Crystal; Symmetry; System; Functional; Remark; Result
V_O near the interfaces of a HfO2/SiO2 bilayer on Si(001); -; lower Si(001) face, interface 4 with a-SiO2, site 1.3 Å into the SiO2, bonded to 2 Si; r2SCAN; "one site in one model; one charge is only metastable; the same calculation in HSE06 missed its lab check"; "thermodynamic transition level ε(+2/+1) relative to the Si valence band maximum -0.07 eV; thermodynamic transition level ε(+2/0) relative to the Si valence band maximum -0.69 eV; thermodynamic transition level ε(+1/0) relative to the Si valence band maximum -1.30 eV"
InGaZnO4 with an amorphous structure; -; "O atom (bonded to 1 In and 2 Ga; 2.42 Å from the defect) at an O vacancy (charge +2; the missing O was bonded to 2 In and 1 Zn; nearest metals Zn at 2.1 Å, In at 2.2 Å, In at 2.4 Å, Ga at 3.1 Å and Ga at 3.4 Å)"; r2SCAN; "not checked against measurements; a learned potential made the glass; without the cell's charged background, about 0.2 eV higher per unit of positive charge; with the core hole its sign may differ"; "initial-state oxygen 1s core-electron binding energy minus its mean value in the film without defects 0.16 eV; initial-state chemical shift of the O 1s XPS binding energy from the same atom's defect-free value 0.43 eV"
(100)-(2×1) Si0.5Ge0.5 with one Cl on each dimer atom; -; etch step (*Si)2(*SiCl)GeCl + HCl(g) → (*Si)2GeCl2 + *SiHCl (HCl breaking the Ge-Si dimer bond), initial bond lengths at one Ge site: Ge–Cl 2.16 Å, Ge–Si 2.40, 2.41, 2.46 Å, cell area 1.22 nm²; transition-state theory on r2SCAN+rVV10; "this method missed its lab check on barriers; one random arrangement of the alloy"; "log10 of the rate per empty site in s⁻¹ for gas-phase reactant at 1 Torr crossing the barrier at 25 °C -22.3; log10 of the rate per empty site in s⁻¹ for gas-phase reactant at 1 Torr crossing the barrier at 250 °C -11.6; log10 of the rate per empty site in s⁻¹ for gas-phase reactant at 1 Torr crossing the barrier at 600 °C -5.8; log10 of the surface reaction rate constant in s⁻¹ at 25 °C, from the adsorbed state -15.7"
gaseous LuBr2⁻; -; anion of: lutetium dibromide; ωB97M-V//ωB97X-D3(BJ); -; ground state multiplicity M 1
hydroxylated α-Al2O3(0001) (15.3 bridging OH/nm²); -; "C atom (bonded to 2 H, C and In; one of 3 alike) of intact adsorbed InEt3, coverage = 0.73/nm2"; HSE06 ΔSCF on r2SCAN+rVV10 geometries; not checked against measurements; core-level C 1s binding-energy shift (relative to C bonded to 2 H, C and In in gaseous InEt3) -1.37 eV
the gas-phase dissociation InMe2(OH2)⁺ → InMe2 + H2O⁺; -; -; ωB97M-V//ωB97X-D3(BJ); not checked against measurements; energy change on dissociation at 0 K 7.64 eV
Al_Hf–V_O pair at the 180° (010) DW in polar o-phase Hf0.5Zr0.5O2 (Pca2_1); -; Pbca-like DW, reversed tetragonal mode, in-register polar layers, c-layered cations, q = +1, pair at nonpolar parent positions (0, 0, 0) and (0.25, -0.25, -0.25), O site (CN = 3), ADW = 53 Å² per pair, DW motion via the through-cation-plane O path; PBEsol on r2SCAN+rVV10 geometries; not checked against measurements; domain-wall propagation barrier in the absence of the defect, at equal wall area 0.729 eV
single NbOBr2 sheet adopting the NbOI2 crystal structure; -; at -2% strain along the halogen-bridged axis with the other axis held, relaxed from a polar start; HSE06 on r2SCAN+rVV10 geometries; not checked against measurements; "valence band maximum relative to the vacuum above (at 0.58 of the way from X to S) -6.473 eV; Y-valley conduction band edge Ec relative to the vacuum level on the upper side -4.590 eV"
RuAl; Pm-3m; random substitution of aluminum by molybdenum, Al-site fraction 6%, overall site fraction 2.8/100; r2SCAN on PBEsol geometries; -; "approximate relative contribution of ruthenium to the PDOS at EF 99 %; approximate relative contribution of aluminum to the PDOS at EF 0.0 %; approximate relative contribution of molybdenum to the PDOS at EF 1 %"
conversion of surface-bound cyclo[CH(O)CH2CHCHCHCH] to cyclo[CCHCH2CH(O)CHCH] by O adatoms, with OH* as co-product, on Ru(10-15); -; -; optB88-vdW//rev-vdW-DF2; not checked against measurements; surface reaction energy ΔE, each adsorbate in its own cell 0.62 eV
unimolecular decomposition of PtOCl2(g) to PtCl2(g) and O(g); -; -; ωB97M-V//ωB97X-D3(BJ); "not checked against measurements; a ground state's spin is unsure"; bond strength (BDE, 0 K) 2.34 eV
gas-phase reaction Hf(N(CH3)2)3Cp + SiH3NHSiH3 → Hf(N(SiH3)2)(N(CH3)2)3 + CpH; -; "second reactant: a molecular model of an imide bridge; surface modeled: silicon nitride"; PBE0-D3(BJ)//ωB97X-D3(BJ); not checked against measurements; activation enthalpy at 298 K relative to the separated reactants on the singlet surface 84.0 kJ mol⁻¹